Calculated properties

DFT-PBE gives monoclinic Ge1 Pd3 Pt1 Si3 (Cc) (remark: doubtful: it includes the strain energy of another functional's geometry) a ΔE<sub>f</sub> of -0.53 eV per atom.

PET-MAD-S 1.6+D3(BJ) (machine-learned potential) predicts that orthorhombic S3 Se1 Sn2 (Pmc2<sub>1</sub>) has a ΔE<sub>f</sub> of -0.56 eV per atom.

PET-OMat-S+D3(BJ) (machine-learned potential) predicts that monoclinic Mo1 S3 Se3 W2 (Cm) has a ΔE<sub>f</sub> of -0.79 eV per atom.

SevenNet-0 (machine-learned potential) predicts that rhombohedral Br8 Nb3 (R-3m) (remark: doubtful: it includes the strain energy of another functional's geometry) has a ΔE<sub>f</sub> of -1.03 eV per atom.

WC predicts that tetragonal Al4 Cu1 Ru1 (P4/nmm) (remark: doubtful: it includes the strain energy of another functional's geometry) has a ΔE<sub>f</sub> of -0.18 eV per atom.

DFT (LDA) gives rhombohedral Cd1 Cs2 O6 S2 (R-3m) (remark: doubtful: it includes the strain energy of another functional's geometry) a ΔE<sub>f</sub> of -1.81 eV per atom.

DFT-PBEsol predicts that PbSi3C4 (P3m1) has a ΔE<sub>f</sub> of 0.36 eV per atom.

DFT (LDA) gives trigonal Al2 As2 Ga1 P1 (P3m1) (remark: doubtful: it includes the strain energy of another functional's geometry) a ΔE<sub>f</sub> of -0.45 eV per atom.

PW91 gives rhombohedral Hg1 Mg1 Se1 Te1 (R3m) (remark: doubtful: it includes the strain energy of another functional's geometry) a ΔE<sub>f</sub> of -0.63 eV per atom.

MACE-MPA-0 (machine-learned potential) predicts that hexagonal As5 Li18 Sb1 (P-62m) has a ΔE<sub>f</sub> of -0.69 eV per atom.

DFT-PBEsol predicts that In4AlAs2Sb3 (R3m) (remark: doubtful: it includes the strain energy of another functional's geometry) has a ΔE<sub>f</sub> of -0.10 eV per atom.

DFT (LDA) gives monoclinic Sb2 Se1 Te2 (Pm) (remark: doubtful: it includes the strain energy of another functional's geometry) a ΔE<sub>f</sub> of -0.15 eV per atom.

DFT-PBE gives CdFeCoSb2P6O24 (R3) a ΔE<sub>f</sub> of -1.82 eV per atom.

DFT-r2SCAN gives trigonal C1 Ge1 Nb1 Si1 (P3m1) (remark: doubtful: it includes the strain energy of another functional's geometry) a ΔE<sub>f</sub> of 0.12 eV per atom.

DFT-PBE gives monoclinic Ge1 Si1 Ti1 (C2/c) a ΔE<sub>f</sub> of -0.46 eV per atom.

PET-MAD-S 1.6 (machine-learned potential) predicts that tetragonal Al5 As8 Ga1 In2 (I-4m2) has a ΔE<sub>f</sub> of -0.52 eV per atom.

PET-OMat-S (machine-learned potential) gives rhombohedral Al1 In4 P5 (R3m) a ΔE<sub>f</sub> of -0.29 eV per atom.

BLYP predicts that LiSc (P4/nmm) (remark: doubtful: it includes the strain energy of another functional's geometry) has a ΔE<sub>f</sub> of 0.06 eV per atom.

DFT (LDA) gives tetragonal As3 K4 Mg4 Sb1 (I4mm) a ΔE<sub>f</sub> of -0.74 eV per atom.

DFT-PBEsol predicts that GeSiS3O (P1) has a ΔE<sub>f</sub> of -0.90 eV per atom.

SCAN predicts that orthorhombic Ge6 Nb1 Ta2 (C222) (remark: doubtful: it includes the strain energy of another functional's geometry) has a ΔE<sub>f</sub> of -0.30 eV per atom.

DFT-PBE gives a two-dimensional structure of Al1 Ga2 In3 Se6 a ΔE<sub>f</sub> of -0.58 eV per atom.

PET-OMAD-S (machine-learned potential) predicts that Be3Cu (C2/m) has a ΔE<sub>f</sub> of -0.07 eV per atom.

DFT-PBE gives orthorhombic Hf2 N5 Ti1 V1 Zr1 (Imm2) (remark: doubtful: it includes the strain energy of another functional's geometry) a ΔE<sub>f</sub> of -1.56 eV per atom.

PET-OMat-S (machine-learned potential) predicts that TlBi (F-43m) has a ΔE<sub>f</sub> of 0.21 eV per atom.

MACE-MPA-0 (machine-learned potential) gives monoclinic Ge2 N8 Si3 Sn1 (Pm) a ΔE<sub>f</sub> of -0.50 eV per atom.

DFT-r2SCAN gives monoclinic Ir1 Ni1 Pd2 Si8 (P2/m) a ΔE<sub>f</sub> of -0.30 eV per atom.

PET-OMat-S (machine-learned potential) gives a sheet of Hf2V2S3Se5 a ΔE<sub>f</sub> of -1.07 eV per atom.

optB88-vdW predicts that a two-dimensional structure of monoclinic Ga3 In1 Se4 (Cm) (layer number N = 1) (remark: doubtful: it includes the strain energy of another functional's geometry) has a ΔE<sub>f</sub> of -0.48 eV per atom.

PBEsol+D3(BJ) gives cubic Cd1 O4 Zn3 (P-43m) (remark: doubtful: it includes the strain energy of another functional's geometry) a ΔE<sub>f</sub> of -1.28 eV per atom.

PBE+D3(BJ) predicts that orthorhombic Al5 As1 P4 (Imm2) (remark: doubtful: it includes the strain energy of another functional's geometry) has a ΔE<sub>f</sub> of -0.54 eV per atom.

DFT-PBEsol gives NiAs-type NiTe (P63/mmc) a ΔE<sub>f</sub> of -0.22 eV per atom. In the lab, NiTe (P63/mmc) shows a formation enthalpy of -37.6 kJ/mol (NiAs type, 298 K).